Within r²SCAN, Ba3Y4O9 in R32 (remark: signs depend on the cell's orientation) is found to have a second-order nonlinear coefficient d11 of -0.41 pm/V.
InTaO3 in #12 was studied in r²SCAN, where its ε_s equals 40.6.